formula  space group  system  functional  remark  result
MoNbSi  P3m1  -  MACE-MPA-0 (machine-learned potential)  -  single-crystal elastic constant C11 186.3 GPa; single-crystal elastic constant C12 99.56 GPa; single-crystal elastic constant C13 142.6 GPa; single-crystal elastic constant C33 241.3 GPa; single-crystal elastic constant C44 17.16 GPa
SrZn2Sb2  P-3m1  -  PET-OMAD-S (machine-learned potential)  -  single-crystal elastic constant C11 87.27 GPa; single-crystal elastic constant C12 27.50 GPa; single-crystal elastic constant C13 30.33 GPa; single-crystal elastic constant C33 70.16 GPa; single-crystal elastic constant C44 -0.70 GPa
rhombohedral C2HfSi  R3m, rhombohedral  -  DFT (PBEsol)  doubtful: the cell is unstable against strain in DFT  single-crystal elastic constant C11 291.5 GPa; single-crystal elastic constant C12 97.86 GPa; single-crystal elastic constant C13 99.71 GPa; single-crystal elastic constant C33 373.8 GPa; single-crystal elastic constant C44 -15.22 GPa
trigonal AgCuIn2  P3m1, trigonal  -  SevenNet-0 (machine-learned potential)  -  single-crystal elastic constant C11 52.45 GPa; single-crystal elastic constant C12 50.88 GPa; single-crystal elastic constant C13 53.86 GPa; single-crystal elastic constant C33 73.76 GPa; single-crystal elastic constant C44 0.27 GPa
trigonal AlP2Sb  P3m1, trigonal  -  PET-OMAD-S (machine-learned potential)  doubtful: the cell is unstable against strain in DFT  single-crystal elastic constant C11 88.08 GPa; single-crystal elastic constant C12 32.82 GPa; single-crystal elastic constant C13 17.72 GPa; single-crystal elastic constant C33 32.27 GPa; single-crystal elastic constant C44 -43.19 GPa
YPS4  I-4  -  PET-MAD-S 1.6 (machine-learned potential)  -  single-crystal elastic constant C11 45.13 GPa; single-crystal elastic constant C12 18.66 GPa; single-crystal elastic constant C13 14.03 GPa; single-crystal elastic constant C33 22.13 GPa; single-crystal elastic constant C44 9.73 GPa
tetragonal CuIrTiW  P4mm, tetragonal  -  PET-OMAD-S (machine-learned potential)  doubtful: the cell is unstable against strain in DFT  single-crystal elastic constant C11 201.9 GPa; single-crystal elastic constant C12 265.1 GPa; single-crystal elastic constant C13 179.9 GPa; single-crystal elastic constant C33 325.2 GPa; single-crystal elastic constant C44 117.2 GPa
cubic AlInSi  F-43m, cubic  -  PET-OMat-S (machine-learned potential)  -  single-crystal elastic constant C11 31.25 GPa; single-crystal elastic constant C12 47.16 GPa; single-crystal elastic constant C44 -20.99 GPa
hexagonal boron nitride  P-6m2, hexagonal  (0001) in-plane biaxial strain of -1.5%  rev-vdW-DF2  -  single-crystal elastic constant C11 972.5 GPa; single-crystal elastic constant C12 255.0 GPa; single-crystal elastic constant C13 7.71 GPa; single-crystal elastic constant C33 37.29 GPa; single-crystal elastic constant C44 -2.67 GPa
rhombohedral potassium azide  R-3m, rhombohedral  -  SevenNet-l3i5+D3(BJ) (machine-learned potential)  -  single-crystal elastic constant C11 31.05 GPa; single-crystal elastic constant C12 16.78 GPa; single-crystal elastic constant C13 18.16 GPa; single-crystal elastic constant C33 55.60 GPa; single-crystal elastic constant C44 -1.74 GPa
TaWCu2  Fm-3m  -  PET-MAD-S 1.6 (machine-learned potential)  doubtful: the cell is unstable against strain in DFT  single-crystal elastic constant C11 106.4 GPa; single-crystal elastic constant C12 228.6 GPa; single-crystal elastic constant C44 87.60 GPa
trigonal AuPdSbSi  P3m1, trigonal  -  PET-OMAD-S (machine-learned potential)  doubtful: the cell is unstable against strain in DFT  single-crystal elastic constant C11 143.4 GPa; single-crystal elastic constant C12 101.9 GPa; single-crystal elastic constant C13 104.9 GPa; single-crystal elastic constant C33 161.5 GPa; single-crystal elastic constant C44 -18.16 GPa